Calculated properties

Calculations on ordered BeSe0.75S0.25 (P-43m) with DFT-HSE06 yield a net moment of 0.00 μB/atom.

With r2SCAN+rVV10, we obtain for NaCaHO (Cm) a density of 2.44 g/cm³, an energy above competing phases of 34 meV/atom and a cohesive energy of 3.89 eV/atom.